Interstitial Cr in orthorhombic GeSe was studied in DD-RSH-CAM (remark: a lower state may be missing; a less sure level; unreliable, as a larger cell changes the relaxation energy greatly; this method missed its lab check on levels), where its structural relaxation energy after a defect of charge +1 captures a hole equals 0.34 eV and its average phonon energy ⟨ħω⟩ for hole trapping at a defect of charge +1 equals 16 meV.

the gas-phase dissociative ionization e⁻ + Rh(MeCp)2 → Rh(MeCp)⁺ + MeCp + 2 e⁻ was studied in r²SCAN-D4//ωB97X-D3(BJ) (remark: not checked against measurements), where its Eth (thermochemical, 0 K) equals 10.04 eV.

Within r²SCAN+rVV10, a wurtzite Al₀.₆₇Sc₀.₃₃N(0001) film sandwiched between two Al(111) electrodes under short-circuit boundary conditions (8 cation planes thick, ordered alloy with zigzag chains of the rarer cation, fcc Al strained to fit the film, abrupt single-domain model, with 1 N removed and 1 O added for each outermost cation at its top interface) (remark: not checked against measurements; an electrode reconstructed) is found to have an energy difference between the two polarisation directions (upward minus downward) of 0.39 J/m².

Mo on free-standing pristine 1L 1H-MoS₂ under +4% biaxial strain (tensile) was studied in r²SCAN+rVV10 (remark: not checked against measurements; may not be converged; assumes that the spin changes freely), where its activation energy for penetration of the sheet from its lowest-energy site equals 1.77 eV.

the surface species SiI₂OCH(CH₂N(CH₃)₂)(CH₃) on Si-terminated NiSi₂(111) was studied in optB88-vdW//rev-vdW-DF2 (remark: the same calculation in rev-vdW-DF2 missed its lab check), where its formation energy (against CH4(g), NH3(g), H2O(g), SiH4(g), HI(g) and H2(g)) equals 0.19 eV.

the gas-phase reaction e + PbI₃ → PbI₂ + I⁺ + 2e was studied in CCSD(T)//ωB97X-D3(BJ) (remark: not checked against measurements), where its Eth (thermochemical, 0 K) equals 10.75 eV.

Within rev-vdW-DF2, the reaction NH₃* + F* → NH₂* + HF* on the Al/Rh-terminated RhAl(110) surface (remark: not checked against measurements) is found to have a surface reaction energy ΔE, each adsorbate in its own cell of 0.96 eV.

An O atom (bonded to 3 In and 1 Zn at 2.07 to 2.20 Å) in amorphous phase of In-Ga-Zn-O with 4:1:1 cation stoichiometry (pristine, quenched model 4) was studied in HSE06 on r²SCAN geometries (remark: such values missed their lab check; a learned potential made the glass), where its C_Q (e²qQ/h) of ¹⁷O equals -2.75 MHz.